{"compound": "Cd2Hg2Mg3Zn3Se10", "space_group": "Pm", "method": "r2SCAN50", "remark": "doubtful", "absorption index k at 193 nm": 1.062}
{"compound": "Au6Ag2In intermetallic", "space_group": "No. 12", "system": "(001)-oriented surface, film thickness 8.2 Å", "method": "SevenNet-l3i5 (machine-learned potential)", "surface energy γ [J m⁻²]": 0.85}
{"compound": "LiCu3MnSe4", "space_group": "P-43m", "system": "neutral Cu-on-Mn antisite, 36-atom cell", "method": "OFR2", "electronic density of states near the Fermi level (within about 0.4 eV) [states/eV per atom]": 0.570, "spin polarization near the Fermi level [%]": 37.80, "total magnetic moment per cell [μB]": 7.604, "largest single-site spin moment (m_max) [μB]": 3.174}
{"compound": "La2Ni4P3", "space_group": "I-4m2", "method": "MACE-MPA-0 (machine-learned potential)", "incompressibility [GPa]": 121}